Computed values

compound & space group & case & functional & remark & result \\
\hline
MnSiSb2 & P3m1 & (11-20) surface, 8.1 Å film & LDA & - & average DOS within approximately ±0.2 eV of the Fermi level 0.619 states/eV per atom; spin polarization ratio near the Fermi energy -10.35 %; largest local magnetic moment (spin contribution) 3.638 μ_B \\
Ti$_{2}$Cu(100) surface & I4/mmm, No. 139 & 5.8 Å film & PBEsol & - & surface energy γ 2.23 J m-2 \\
Hf$_{3}$ZrS$_{5}$Se$_{3}$ & Pm, No. 6 & Cl$_\text{S}$ center (site 3 of 5), 1 in 10 & PBE & doubtful & net spin magnetisation per cell 0.000 μ_B; largest local magnetic moment (spin contribution) 0.000 μ_B \\
GaBi & P4/nmm & (100) surface, 7.0 Å film & PBEsol & - & calculated electronic band gap 0.00 eV \\
CuPt-ordered Ga$_{2}$AsSb(11-20) surface & R3m, No. 160 & 8.5 Å film & PBE & - & surface energy γ 0.44 J m-2 \\
Be$_{3}$ZnSSe$_{3}$ & R3m, No. 160 & - & RPBE & - & formation enthalpy -0.68 eV atom⁻¹ \\
InAl$_{4}$Sb$_{5}$ & R3m, No. 160 & - & PBE & - & hole eff. mass (directional harmonic avg.) 0.140 m_0; Voigt–Reuss–Hill shear modulus 26.95 GPa; VRH Young's modulus 67.83 GPa; elastic constant C$_{11}$ 87.48 GPa; elastic constant C$_{12}$ 28.71 GPa \\
Sc$_{4}$InN$_{5}$(100) surface & C2/m, No. 12 & 9.2 Å film & r2SCAN & - & surface energy γ 3.44 J m-2 \\
FePtPd$_{2}$Ni$_{4}$ & P4mm, No. 99 & Ir$_\text{Pt}$ center, 1 in 4 & r2SCAN & - & lattice parameter along the a axis 3.719 Å; lattice parameter c 7.244 Å; ⟨d⟩ from the doped site to its 12 NNs 2.622 Å; relative variation of the volume per atom -0.157 % \\
ZnGeAs$_{2}$ (zinc germanium arsenide) & - & (110) film, about 8 Å thick, with P for the outermost As & LDA & - & ⟨d$_{NN}$⟩ 2.343 Å; geometric thickness (center to center of the outermost atoms) 6.377 Å; minimum distance d$_{min}$ from a substitution site to any atom in the rest of the slab 2.238 Å \\
CuBS2 & I-42d & (110) surface, 7.1 Å film & LDA & - & electron affinity (EA) 4.02 eV \\
CoNiTi$_{2}$O$_{6}$ & R3, No. 146 & - & r²SCAN+rVV10 & not the ground state; doubtful: it includes the strain energy of another functional's geometry & formation enthalpy -2.52 eV atom⁻¹ \\